First-principles data

According to LAK on r2SCAN geometries, an O atom (bonded to 1 Ga and 3 Zn; to 1 Ga and 2 Zn without the defect; 3.73 Å from the defect) at an O vacancy holding two H (charge 0; as two H on metals; the missing O was bonded to 1 In, 1 Ga and 2 Zn; nearest metals Ga at 1.9 Å, Zn at 2.1 Å, Zn at 3.1 Å, In at 3.3 Å and In at 3.4 Å) in amorphous InGaZnO$_{4}$ generated with a cooling rate of 270 K/ps (remark: such values missed their lab check; a learned potential made the glass; includes a lasting rearrangement of the glass) has a nuclear quadrupole coupling constant C_Q of ¹⁷O of -3.73 MHz.
At the r²SCAN level, an O atom (neighbours Ga at 1.89 Å (which has 4 O), Zn at 2.02 Å (4 O), In at 2.24 Å (6 O), In at 2.35 Å (5 O); 3.54 Å from the defect) at an O vacancy holding one H (charge +1; as H on metal; the missing O was bonded to 3 In and 1 Zn; nearest metals Zn at 1.6 Å, In at 2.1 Å, In at 2.6 Å, Zn at 3.0 Å and In at 3.0 Å) in amorphous In-Ga-Zn oxide (In:Ga:Zn = 5:1:3) (remark: such values missed their lab check; a learned potential made the glass; the sign means little, as η is near 1) shows a nuclear quadrupole coupling constant C_Q of ¹⁷O of 1.27 MHz and a η (EFG) of 0.80.
According to r²SCAN, an O atom (bonded to 4 In; to 3 In without the defect; 3.30 Å from the defect) at interstitial H (charge +1; as a hydroxyl; nearest metals In at 2.7 Å, In at 2.8 Å, In at 2.8 Å, Ga at 3.0 Å and In at 3.2 Å) in amorphous In-Ga oxide (In:Ga = 3:1) (remark: such values missed their lab check; a learned potential made the glass; includes a lasting rearrangement of the glass) has a nuclear quadrupole coupling constant C_Q of ¹⁷O of 2.64 MHz and a η (EFG) of 0.88.